* tellurium-I, substitutional F (FTe): DD-RSH-CAM (remark: an unsure finite-size correction; spin-orbit coupling matters here, and is left out; a charge may not be stable; this method missed its lab check) E$_{c}$ − ε(1+/0) 0.29 eV, E$_{c}$ − ε(0/1-) 0.29 eV
* gaseous MnCp(CO)(NH3), name: ammine(carbonyl)(cyclopentadienyl)manganese: ωB97M-V//ωB97X-D3(BJ) (remark: not checked against measurements; spin-contaminated) VDE of the anionic complex of weakly interacting fragments 1.09 eV
* a-InZnO (In:Zn = 1:2), O atom (of those within 4 Å) whose 1s level changes most at an O vacancy holding one H (charge -1; with two electrons trapped on metals): r2SCAN ΔSCF (remark: not checked against measurements; a learned potential made the glass; without the cell's charged background, about 0.2 eV higher per unit of positive charge; most sites may ionize in a larger cell; some sites include a lasting rearrangement of the glass; most sites are probably less stable than at charge +1) mean O 1s core-level binding-energy shift over the 3 sites bonded to 4 Zn (relative to the O mean in the defect-free film) -0.11 eV
* Ti5Si3 (P63/mcm), S migration by the interstitial mechanism, in the fastest direction, along [001], under 1 bar of S2, as if the solution stayed dilute and no compound formed: PBEsol + harmonic transition-state theory on rescaled r2SCAN geometries and vibrations (remark: not checked against measurements; a lower path may have been missed; beyond the dilute limit, so only a formal value) base-10 logarithm of the permeability in atoms per meter per second at 100 °C 26.1, base-10 logarithm of the permeability in atoms per meter per second at 400 °C 21.8, base-10 logarithm of the permeability in atoms per meter per second at 800 °C 19.9
* a-InGaO (In:Ga = 1:1), O atom (bonded to 2 In and 1 Ga; 3.96 Å from the defect) at an O vacancy with one H 3.4 Å away (charge -1; as H on metal; the missing O was bonded to 3 In and 1 Ga; the metals nearest to the vacant site are In at 1.5 Å, In at 2.0 Å, Ga at 2.2 Å, In at 3.3 Å and Ga at 3.6 Å): LAK on r2SCAN geometries (remark: such values missed their lab check; a learned potential made the glass; metals trap two of the electrons, and in HSE06 such forms are almost never as stable as charge +1) ¹⁷O QCC (C_Q) 4.73 MHz
* amorphous mixed oxide of indium, gallium and zinc in the atomic proportions 5:1:6, Zn atom (bonded to 5 O at 1.96 to 2.26 Å), defect-free, melt-quenched sample 5: LAK on r2SCAN geometries (remark: such values missed their lab check; a learned potential made the glass) ⁶⁷Zn quadrupolar coupling constant C_Q -22.7 MHz
* gas-phase abstraction Co(EtCp)2 + CH3 → Co(cyclo[C(CHCH3)CHCHCHCH])(EtCp) + CH4: ωB97X-D3(BJ) bond length r(C–H) (reactant 1, reacting bond) 1.10 Å, C-H Mayer BO (reacting bond, reactant 1) 0.94, q$_{Hirshfeld}$(Co) in the first reactant 0.11 e, Hirshfeld charge of the reaction-site C atom in the first reactant -0.07 e
* zincblende Si$_{0.5}$Ge$_{0.5}$, Pt incorporated on the Si sublattice (PtSi), an ordered alloy, charge -2, atom: Ge with 3 Si at 2.35 to 2.40 Å and 1 Pt at 2.38 Å, 2.4 Å from the defect: r2SCAN ΔSCF (remark: such values missed their lab check; metastable, as the same atoms form a lower defect; the ground state's spin is unsure; one k-point can split like atoms by about 0.3 eV) Ge 2p core-level binding energy shift from the defect-free crystal -1.15 eV, initial-state component of the germanium 2p XPS chemical shift, referenced to the defect-free host -1.08 eV, final-state contribution to the Ge 2p core-level shift relative to the perfect crystal -0.07 eV
* otherwise clean InP(110) surface, reaction CH3* + H* → CH4(g) (recombinative desorption) at two bonded surface atoms (In-CH3 and P-H), lateral cell area of 1.47 nm²: r2SCAN+rVV10 Bader charge of the reacting P atom at the transition state -0.78 e, Bader charge of the reacting In atom at the transition state 1.02 e, Bader charge of the reacting H atom at the transition state 0.07 e, Bader charge of the reacting C atom at the transition state -0.39 e
* BN (F-43m), interstitial H at the perfect screw dislocation, Burgers vector 1/2⟨110⟩, line along ⟨110⟩, lowest core structure found, one defect per 10.2 Å of line: r2SCAN nearest-neighbor distance of H at the dislocation core, charge state +1 1.11 Å, Löwdin atomic charge of H at the dislocation core (defect charge state +1) 0.33 e, distance of the lowest-energy site from the dislocation core centre, charge state +1 0.6 Å, ΔV/V (Voronoi) of its most favorable site in the clean core (q = +1) 7.8 %
* luzonite Ga$_{0.75}$Al$_{0.25}$As, Ni incorporated on the Ga sublattice (NiGa), ordered alloy: r2SCAN Bader charge of the Ni atom in charge state 0 0.38 e, Bader charge of the Ni atom in charge state -1 0.39 e, Bader charge of the Ni atom in charge state -2 0.20 e
* initially clean asymmetric-dimer Ge(100)-p(2×2) with HCl added to a coverage of 0.8 × 10¹⁴ cm⁻², recoil ejection of GeCl from the surface, recoil: 6.716 eV to whole GeCl, direction: outward normal, Ge-Ge bonds to surface: 3, depth of group's Ge below highest atom: 2.04 Å, cell: 1.28 nm², temperature: 0 K, one trajectory: r2SCAN molecular dynamics GeCl kinetic energy perpendicular to the surface at 165.79 fs 0.85 eV, GeCl kinetic energy perpendicular to the surface at 209.79 fs 0.61 eV, GeCl kinetic energy perpendicular to the surface at 260.39 fs 0.46 eV
* amorphous InGaZnO4, O vacancy holding one H (charge 0; as H on metal; the missing O was bonded to 1 Ga and 2 Zn; nearest metals Zn at 1.8 Å, Ga at 1.9 Å, Zn at 2.0 Å, Zn at 2.7 Å and Zn at 3.3 Å): r2SCAN (remark: not checked against measurements; a learned potential made the glass; it may ionize in a larger cell; this form is never the stable one in HSE06) RMS field spread σ$_{B}$ of the whole In, Ga and H EPR hyperfine pattern about its center of gravity 98.7 mT, second-moment width √M$_{2}$ of the full In, Ga and H ESR hyperfine envelope omitting the nucleus with the largest share of M$_{2}$ 9.1 mT, fractional spin participation ratio in a supercell of approximately 170 atoms 0.036
* NH$_{3}$* → NH$_{2}$* + H* on Rh(211) precovered with 2.8 CH$_{2}$CHCH$_{2}$/nm², lateral cell area: 1.07 nm²: RPBE//rev-vdW-DF2 activation energy from the adsorbed reactant 1.41 eV, E$_{a}$,rev (from separately adsorbed products) 1.23 eV, E$_{TS}$ − E(gas-phase reactant) 1.23 eV, ΔE$_{a}$,app (covered − clean), with gas-phase reference states 0.97 eV
* O vacancy capturing one H in amorphous In-Ta-O (In:Ta = 5:1): r2SCAN (remark: a learned potential made the glass; not checked against measurements; in r2SCAN it would probably ionise first at some sites) std. dev. of the lowest single-hop energy barrier over sites, H migration among metal sites, charge state +1 0.50 eV, std. dev. over sites of the lowest single-hop barrier, H from metal to hydroxyl, charge +1 0.21 eV
* Pca2₁ ZrO$_{2}$ with Mg on 6.25% and Nb on 12.5% of the cation sites, zero stress, single Zr$_{26}$Nb$_{4}$Mg$_{2}$O$_{64}$ SQS, single domain, axis 1 ∥ long axis, axis 3 ∥ P (fluorite reference): r2SCAN+rVV10 (remark: not checked against measurements) elastic stiffness coefficient c11 (Voigt notation) 329 GPa, elastic stiffness coefficient c22 (Voigt notation) 367 GPa, elastic stiffness coefficient c33 (Voigt notation) 363 GPa, elastic stiffness coefficient c23 (Voigt notation) 117 GPa, elastic stiffness coefficient c13 (Voigt notation) 89 GPa, elastic stiffness coefficient c12 (Voigt notation) 124 GPa
* tetragonal rutile SnO2, Re on Sn's site, charge +2, spin 1/2, about D2h symmetry, nucleus: O with 1 Re at 1.94 Å and 2 Sn at 2.14 to 2.17 Å, 1.94 Å from the atom with the most spin, mean of 4 alike: r2SCAN on HSE06 geometries quadrupolar coupling constant χ of oxygen-17 3.25 MHz, net spin within the atom's Voronoi cell 0.037 electrons
* post-reaction complex of the abstraction Zn(C$_{2}$H$_{5}$)$_{2}$ + O → Zn(C$_{2}$H$_{4}$)(C$_{2}$H$_{5}$) + OH in the gas phase, total spin 1: r2SCAN-D4//ωB97X-D3(BJ) (remark: not checked against measurements) ΔH_298 with respect to the isolated reactants -248.0 kJ/mol
* one additional Br atom incorporated in an amorphous Ru$_{50}$Ta$_{50}$ matrix, averaged over cells, tunneling neglected: PBEsol + harmonic transition-state theory on rescaled r2SCAN geometries and vibrations (remark: not checked against measurements; a site's energy may be too low, if the glass itself settled; a most stable site has a host atom moved to another place, and a lower one may have been missed; the chain of hops may not join up in DFT; for H in metallic glasses such barriers are mostly above the measured ones; a learned potential made the glass; may be off by several orders of magnitude) log10 diff. coeff. (m²/s) at 25 °C -48.9, log10 diff. coeff. (m²/s) at 100 °C -40.5, log10 diff. coeff. (m²/s) at 400 °C -25.7
* scission of CH$_{2}$C(C)CH* into CH$_{2}$CC* and CH* on Al-terminated ZrAl$_{3}$ (110) in the D0₂₃ (ZrAl3-type) structure: rev-vdW-DF2 C–C distance at the transition state (breaking bond) 2.09 Å, magnitude of the TS imaginary frequency with the slab atoms held fixed 376 1/cm, Bader charge on the adsorbate in the transition state (net) -3.28 e, change in forward activation energy on including zero-point energy -0.07 eV
* Rh-site Cl at the [1-10] symmetric tilt Σ3 (111) grain boundary in CsCl-type RhAl, solute coverage of one atom per 0.61 nm²: RPBE (remark: not checked against measurements) minimum segregation energy over all sites, relative to a substitutional site in bulk RhAl (negative if bound) -1.74 eV
* AlN (P63mc), recoiling Al atom, wurtzite structure, bonded to 4 N, 192-atom cell at 0 K, kicked about 3° off [10-10], 59° from pointing at a bonded neighbour, on a line that passes 0.5 Å from the N atom 3.6 Å ahead: r2SCAN molecular dynamics largest single-atom E$_{kin}$ excluding the struck atom, following a recoil of 97.2 eV 33.0 eV, largest single-atom E$_{kin}$ excluding the struck atom, following a recoil of 106 eV 37.0 eV
* a-InGaO (In:Ga = 2:1), H atom (neighbours In at 1.88 Å (which has 4 O), In at 2.21 Å (5 O); nearest O at 2.50 and 2.65 Å) at an O vacancy holding two H (charge 0; as two H on metals; the missing O was bonded to 4 In; nearest metals In at 2.2 Å, In at 2.2 Å, In at 2.3 Å, In at 2.4 Å and Ga at 3.7 Å): r2SCAN (remark: such values missed their lab check, which had only other elements; a learned potential made the glass) NQCC C_Q for ²H 0.035 MHz, EFG tensor asymmetry 0.45
* near-interface V_S–Cl defect in an a-SiO$_{2}$/ML MoS$_{2}$ stack, 1.5 Å from interface 1, on the MoS$_{2}$ monolayer side: HSE06+D3(BJ) (remark: one site in one model; not checked against measurements) passivation energy relative to molecular Cl$_{2}$, E$_{F}$ at mid-gap of single-layer MoS$_{2}$, negative when exothermic -2.64 eV, passivation reaction energy (negative if exothermic) from HCl, releasing 1/2 H2 (Fermi level at mid-gap of monolayer MoS2) -1.67 eV
* OH-terminated m-HfO$_{2}$(-111) (terminal OH: 2.3 nm⁻², bridging OH: 2.3 nm⁻²), Co atom (bonded to 5 C and Co; one of 2 alike) of intact adsorbed dicobalt hexacarbonyl tert-butylacetylene, 0.76 nm⁻² coverage: r2SCAN on r2SCAN+rVV10 geometries ground-state q$_{Bader}$(Co) 0.56 e
* orthorhombic (Pca2_1) Hf$_{0.5}$Zr$_{0.5}$O$_{2}$(001) ferroelectric capacitor with O-terminated RuO$_{2}$(100) electrodes at zero bias, 8 cation planes thick, ordered alloy, rutile RuO2 strained to fit the film, abrupt single-domain model, polarization counted from cubic fluorite, with 1/2 N added for each outermost cation at its top interface, polarized away from the top interface: RPBE on r2SCAN+rVV10 geometries (remark: the same calculation in HSE06 missed its lab check; sensitive to spin) electron Schottky barrier height with polarization pointing away from the interface 3.04 eV, Φ$_{n}$ (P pointing toward the interface) 1.82 eV, hole Schottky barrier height with polarization pointing away from the interface 1.09 eV, hole injection barrier at the electrode to which the polarization points 2.31 eV
* Ge–O scission in SiGe oxide by F⁻(aq) (cluster model: Ge(OH)$_{3}$-OSiH$_{3}$), associative pathway, 2 additional explicit waters, etchant concentration 1 mol/L: ωB97M-V/C-PCM//B3LYP-D4 (remark: this method missed its lab check; the change with temperature is unreliable) log10 of the Eyring rate constant per bond (s⁻¹) at 80 °C and 1 M etchant 4.8
* zincblende gallium phosphide, complex of a Ga vacancy and an interstitial H atom (V$_{Ga}$–H$_{i}$), charge 0, spin 1, about C3v symmetry, nucleus: Ga with 4 P at 2.36 Å, 4.6 Å from the atom with the most spin, mean of 3 alike: PBEsol on HSE06 geometries (remark: the isotropic part lacks core polarization) ⁶⁹Ga isotropic hyperfine coupling -4.76 MHz, Ga-69 dipolar hyperfine constant A$_{dip}$ (A∥ = A$_{iso}$ + 2A_dip) -0.12 MHz
* Nb/W(211) (single adatom): PBEsol energy change for site exchange with a surface atom 0.226 eV
* α-Al2O3 (R-3c), C on O's site next to C on O's site, charge +1, C1 symmetry: HSE06 at r2SCAN's lattice bond length r(C–C) in the defect center 1.321 Å
* migration of B atoms through the bulk ruthenium lattice: r2SCAN (remark: this method missed its lab check) energy barrier for interstitial B migration 1.75 eV
* (110)-oriented silicon with hydrogen surface termination outside the reaction site, band of the Si-H stretch of SiH bonded to three Si (2 modes per cell) beside the reacting site before the step BH3(g) → BH2* + H* (at two bonded surface atoms (bare Si and bare Si)), A$_{cell}$ = 1.3 nm²: PBEsol intensity-weighted mean harmonic frequency 2072 1/cm